Simulation summary

amorphous In-Ga-Zn oxide (In:Ga:Zn = 10:1:1), O atom (bonded to 4 In at 2.15 to 2.24 Å), defect-free, quenched sample 5 | DFT-r2SCAN (remark: such values missed their lab check; a learned potential made the glass) | C_Q(¹⁷O) -1.17 MHz | asymmetry parameter of the nuclear quadrupole interaction 0.61